Simulation summary

ordered Mg0.75Zn0.25Te(001) [No. 121] by r2SCAN → surface formation energy 0.53 J m-2
P4O3S6(010) [No. 11] by r2SCAN+rVV10 → surface formation energy 0.13 J m-2
Ag2Ga2SeS3(30-1) [No. 5] by r2SCAN+rVV10 → surface formation energy 0.61 J m-2
KAlSb4(103) [No. 62] by r2SCAN+rVV10 (remark: perhaps lowered by a distortion) → surface formation energy 0.56 J m-2
Ta4ZnB(111) [No. 125] by r2SCAN → surface formation energy 2.89 J m-2
Ni3B (trinickel boride) [No. 62], (031) slab, no spin by PBEsol → surface formation energy 2.64 J m-2
MgHfIr2 [Fm-3m], (331) surface by r2SCAN → surface formation energy 2.50 J m-2
CsCl-type LaIn [Pm-3m], (321) surface by r2SCAN → surface formation energy 0.88 J m-2
UB12 (uranium dodecaboride) [No. 225], (110) slab by r2SCAN+rVV10 → surface formation energy 3.62 J m-2
LaPdTl [P-62m], (20-21) surface by r2SCAN → surface formation energy 0.94 J m-2
UWC2(011) [No. 62] by r2SCAN → surface formation energy 2.45 J m-2
Mg2Rh3Si(001) [No. 65] by r2SCAN → surface formation energy 1.96 J m-2